Calculated properties

Q: What does HSE06 give for CdZn3Si4As8 [P-4]?
A: The theoretical bandgap energy is 1.78 eV.

Task: estimate the r²SCAN+U result for Al2 O4 V1 [No. 74].
Answer: K0 216 GPa

Q: What does r2SCAN give for P4 Sr3 W1 [No. 12]?
A: The magnetic moment per atom is 0.00 Bohr magnetons per atom.

Task: estimate the r²SCAN+U result for Fe1 O5 Sc1 Ta1 [No. 2].
Answer: theoretical bandgap energy 2.44 eV

Task: estimate the r2SCAN result for C1 N2 Si1 [No. 31].
Answer: K0 213 GPa

Q: What does r2SCAN give for Cr2 H5 Mn3 [No. 164]?
A: The maximum atomic magnetic moment μ_max is 2.81 μ_B, the magnetisation μ0M is 0.00 T and the unsigned degree of spin polarisation at EF is 0.00 %.

Measurements on Al2 As4 Ca3 (C2/c) find a density of 3.71 g/cm³ (X-ray density, X-ray diffraction).
Q: What does r²SCAN+rVV10 give for Al2 As4 Ca3 [No. 15]?
A: The theoretical density is 3.66 g/cm^3, the E_compound − E_competing phases is -23 meV per atom and the cohesive energy is 4.08 eV atom⁻¹.

Task: estimate the r2SCAN result for Ag1 O5 Sm1 U1 [No. 2] (remark: 4f levels left out).
Answer: theoretical minimum direct energy gap 1.51 eV

Task: estimate the r2SCAN result for Nd2 Pb1 Pd1 [No. 139].
Answer: atomic volume 27.5 Å^3/atom

Task: estimate the r²SCAN+rVV10 result for NiTi2Te5 [P-3m1].
Answer: atomic volume 24.9 Å^3/atom

Task: estimate the r²SCAN+DMFT at 600 K result for Ni2 O1 [No. 224] (double counting: following, bands: r2scan, kelvin: 600).
Answer: proportion of the DMFT states at the poorer bandgap edge belonging to one kind of magnetic ion 0.00 %

Q: What does r2SCAN give for Ba2 Cu1 Te3 [No. 115]?
A: The E_f is -1.26 eV atom⁻¹.

Task: estimate the r²SCAN+U result for Fe2 Mo1 O6 [No. 13].
Answer: maximum atomic magnetic moment μ_max 3.77 μ_B, magnetisation μ0M 0.00 T and FM stabilisation energy against the most favourable competing order -212.1 meV per magnetic atom

Task: estimate the r2SCAN result for Co3 Mo1 Ni3 [No. 194].
Answer: atomic volume 11.7 Å^3/atom

Task: estimate the r2SCAN result for InAlO [Pm].
Answer: atomic volume 15.9 Å^3/atom

Q: What does r2SCAN give for Ba6 Bi2 O11 [No. 1]?
A: The theoretical bandgap energy is 2.15 eV.

Q: What does r2SCAN give for Al1 In1 O5 Sr2 [No. 62]?
A: The atomic volume is 14.5 Å^3/atom.

Q: What does r2SCAN give for In1 Mg3 N3 [No. 62]?
A: The atomic volume is 12.9 Å^3/atom.

Task: estimate the r2SCAN result for Fe1 Si1(1 0 4) [No. 14].
Answer: surface formation energy 2.01 J m⁻²

Task: estimate the r²SCAN+rVV10 result for Al1 F1 Na1 O4 V1 [No. 15].
Answer: magnetic moment per atom 0.00 Bohr magnetons per atom

Q: What does r2SCAN give for Zr2FeN [P21/m]?
A: The theoretical density is 6.91 g/cm^3, the E_compound − E_competing phases is 187 meV per atom, the cohesive energy is 6.10 eV atom⁻¹ and the DOS(EF) is 0.74 per eV per atom.

Q: What does r²SCAN+U give for Ca1 Co1 Cu1 F7 [No. 74]?
A: The atomic volume is 13.0 Å^3/atom.

Q: What does r2SCAN give for tetragonal Mn2B(1 1 1) [No. 140]?
A: The WF is 4.39 eV.

Q: What does r²SCAN+rVV10 give for La2Ni2Se5 [Cmc21]?
A: The E_f is -1.40 eV atom⁻¹.